Calculated properties

compound & symmetry & system & functional & remark & E$_{vac}$ − E$_F$ [eV] & experiment \\
\hline
(100) Ca1 Cu2 Zn2 surface & I4/mmm, No. 139 & d$_{slab}$ = 8.2 Å & BLYP & - & 2.67 & - \\
(010) Al1 Sb1 surface & Cm, No. 8 & d$_{slab}$ = 6.4 Å & HSE06 hybrid DFT & - & 4.05 & Al1 Sb1 (zincblende, F-43m): work function 4.86 eV \\
PtNi3 & R-3m & (10-10) surface, 6.0 Å film & GGA-PBEsol & - & 5.12 & - \\
(010) Rh5 V1 surface & Cmmm, No. 65 & d$_{slab}$ = 16.9 Å & r2SCAN meta-GGA & - & 4.67 & - \\
(010) Al2 Au4 Sr3 surface & C2/m, No. 12 & d$_{slab}$ = 9.1 Å & r2SCAN+rVV10 & - & 3.30 & - \\
(010) Fe1 Pd5 surface & Cmmm, No. 65 & d$_{slab}$ = 5.7 Å & r2SCAN meta-GGA & - & 4.82 & - \\
Al2 Cu2 Ni1 & - & (0001) surface slab, film thickness ~10 Å, plane indexed on the ordered lattice & HSE12s & - & 4.28 & - \\
Ti2CoAl & R3m & (11-20) surface, 8.5 Å film & GGA-PBEsol & - & 3.54 & - \\
(001) Cd4 Hg1 O5 surface & I4/m, No. 87 & d$_{slab}$ = 7.1 Å & PBEsol+D3(BJ) & doubtful & 5.08 & - \\
V2 W5 & - & (001) surface slab, ~14 Å slab cut parallel to {310} of the cubic parent structure, with Ta occupying the outermost W sites & r2SCAN meta-GGA & - & 3.73 & - \\
Nb2Co7 & C2/m & (001) surface, 11.7 Å film & HSE06 hybrid DFT & doubtful: the cells may be in different spin or electronic states, so their differences needn't come from the stated change & 4.57 & - \\
PtAgO2 & C2/m & (110) surface, 8.8 Å film & optB86b-vdW & - & 5.77 & - \\
(100) Ga1 Si2 Y2 surface & Immm, No. 71 & d$_{slab}$ = 8.0 Å & r2SCAN meta-GGA & - & 3.57 & - \\
(10$\bar{1}$0) Cu1 Mg1 Sb1 surface & P6$_3$mc, No. 186 & d$_{slab}$ = 11.2 Å & GGA-PBEsol & doubtful & 4.41 & - \\
Al3 Ga2 Ir1 Sc3 & - & (10$\bar{1}$0) surface slab, film thickness ~12 Å, plane indexed on the ordered lattice & BEEF-vdW & - & 3.80 & - \\
Ga1 Hf1 V1 & - & (100) surface slab, thickness: approx. 9 Å, indexing: ordered cell, substitution: Al for outermost Ga & r2SCAN meta-GGA & - & 4.06 & - \\
(11$\bar{2}$0) Co3 Ni2 Pd1 surface & P3m1, No. 156 & d$_{slab}$ = 3.8 Å & SOGGA & - & 4.54 & - \\
(100) Sb2 Sn1 Sr2 surface & P4/mbm, No. 127 & d$_{slab}$ = 12.3 Å & HSE06 hybrid DFT & doubtful & 2.90 & - \\
(10$\bar{1}$1) Cu7 In6 surface & R$\bar{3}$m, No. 166 & d$_{slab}$ = 13.3 Å & r2SCAN meta-GGA & - & 4.21 & - \\
(11$\bar{2}$0) Ca2 La1 N2 surface & R$\bar{3}$m, No. 166 & d$_{slab}$ = 3.7 Å & GGA-PBEsol & - & 1.86 & - \\
(100) Mg2 Sn5 surface & P4/mbm, No. 127 & d$_{slab}$ = 5.2 Å & HSE06 hybrid DFT & - & 4.19 & - \\
(10$\bar{1}$0) Co1 Ir1 surface & P$\bar{3}$m1, No. 164 & d$_{slab}$ = 9.2 Å & GGA-PBEsol & - & 5.28 & - \\
RuPtNi2 & I-4m2 & (100) surface, 7.3 Å film & GGA-PBEsol & - & 5.27 & - \\
(100) In3 Sr2 surface & Fdd2, No. 43 & d$_{slab}$ = 8.5 Å & HSE06 hybrid DFT & - & 2.87 & - \\